Computed values

Within PBEsol, Co1 Fe1 Ge2 Mn2 (space group P-6m2, no. 187) is found to have a volume per atom of 11.8 Å3/atom.
Ge1 Si3 Sn2 (space group Imm2, no. 44) was studied in r2SCAN, where its volume per atom equals 24.9 Å3/atom.
Eu1 Pt1 Sn1 (space group Pnma, no. 62) was studied in PBE+U, where its volume per atom equals 24.4 Å3/atom.
ordered Hf$_{0.5}$Zr$_{0.5}$Se$_{2}$ (space group P4/mmm, no. 123) was studied in PET-MAD-S 1.6 (machine-learned potential), where its volume per atom equals 23.5 Å3/atom.